Simulation summary

* MgF2, (110) slab, approximately 10 Å thick, with Br on the outermost F sites: PBEsol ionization energy 4.89 eV
* HfZrTi2S8 (space group #12), ultrathin sheet, 2-layer stack: rev-vdW-DF2 ionization energy 6.23 eV
* AuCuAl (space group Ama2), neutral Al vacancy, 36-atom cell: r2SCAN+D4 density of electronic states g(E) within roughly 0.4 eV on either side of the Fermi level 0.273 states/eV per atom
* BeCu (space group #221), (110) face, 3.8 Å thick film: PBEsol (remark: doubtful) density of electronic states g(E) within roughly 0.2 eV on either side of the Fermi level 0.453 states/eV per atom
* Hf2Zr2MoWIr2 (space group #115): PET-MAD-S 1.6 (machine-learned potential) excess enthalpy over a mechanical mixture of F-43m HfZrMoIr and F-43m HfZrWIr 0.565 meV per atom
* Ca8PN4 (space group #216), carbon incorporated on the nitrogen sublattice (CN), 6.25% C doping: r2SCAN cell length a 10.58 Å, mean dopant–neighbour distance over the 6 closest atoms 2.531 Å, volumetric strain based on volume per atom 0.875 %
* Y4PdGa12 (space group Im-3m), neutral Y vacancy, 34-atom cell, from the pure elements: r2SCAN+D3(BJ)-ATM (remark: doubtful) formation energy 3.62 eV
* MoNiB2 (space group P21/m), (010) surface, 9.1 Å film: LDA (remark: doubtful: it includes the strain energy of another functional's geometry) specific surface energy 3.75 J/m2
* Al2O3 (space group Pbcn), Cd substituting for Al, 1 in 16: optB88-vdW+U+SOC computed width of the largest electronic gap close to E_F 4.706 eV, computed electronic gap between occupied and empty levels 0.000 eV [measured: undoped Al2O3 (phase not stated): band gap = 8.8 eV (approximate)]
* Mn3Fe4 (space group #12): PBEsol average volume per atom 10.7 Å³ per atom
* Cd2Zn3Se5 (space group #119), (100) face, 8.2 Å thick film: r2SCAN ionization energy 5.90 eV
* Ga3N2P (space group #8), oxygen incorporated on the nitrogen sublattice (ON) (site 3 of 4), site fraction 1/12: r2SCAN cell length a 12.70 Å, b-axis length 3.423 Å, lattice parameter c 8.063 Å, mean dopant–neighbour distance over the 4 closest atoms 2.067 Å, volumetric strain based on volume per atom 0.980 %